Computed values

[rev-vdW-DF2] SrAg2GaSn (Imm2), neutral Sr vacancy, 25-atom cell, from the pure elements (remark: doubtful: it includes the strain energy of another functional's geometry): formation enthalpy = 2.98 eV
[v2-sregTM] Fe2NiZnN (P4/mmm): mean density of states in a window of roughly ±0.4 eV centred on E_F = 0.646 states/eV per atom, spin polarization near the Fermi level = -41.96 %, largest on-site spin moment = 2.267 μ_B
[SCAN+rVV10] BaZrO3 (I4/mcm), calcium on the zirconium site, on 1 of 8 sublattice sites: net magnetic moment of the simulation cell (spin only) = 1.995 μ_B, largest on-site spin moment = 0.191 μ_B
[DFT (LDA)] CaScZnGa (F-43m) (remark: doubtful: it includes the strain energy of another functional's geometry): heat of formation = -0.39 eV/atom
[r2SCAN+rVV10] Ir8Rh2Co (C2/m), (001) surface, 11.6 Å film: magnetization M = 0.37 Bohr magnetons per atom
[hybrid DFT (HSE06)] CrPt3 (0001) (P6_3/mmc), 11.2 Å thick film: calculated band gap E_g = 0.00 eV
[DFT-PBEsol] Pt2SSe3, sheet (remark: doubtful): ionization potential (IP) = 5.94 eV
[DFT (r2SCAN)] AcZnPO (P4/nmm), S substituting for P, 1 in 8: lattice parameter along the a axis = 4.154 Å, unit-cell parameter c = 9.011 Å, average of the 4 shortest interatomic distances from the doping site = 2.603 Å, atomic volume change ΔΩ/Ω_0 = -0.049 %
[PET-MAD-S 1.6 (machine-learned potential)] Ca3AuAl3Ge2 (P31m), neutral Al vacancy, 27-atom cell, from the pure elements: formation enthalpy = 1.11 eV
[DFT (r2SCAN)] SiC (P3m1), Be substituting for Si (site 1 of 5), 5% Be: reflectance at 589 nm = 12.46 %, 589 nm refractive index = 2.079, imaginary part of the refractive index at 589 nm = 0.141, 193 nm refractive index = 3.721, imaginary part of the refractive index at 193 nm = 1.081
[HSE12] NiCu2Sn4 (010) (C2/m), 4.1 Å thick film: E_vac − E_F = 4.64 eV
[DFT (r2SCAN)] Sr3CaAu2Zn6 (Pm): mean density of states in a window of roughly ±0.4 eV centred on E_F = 0.574 states/eV per atom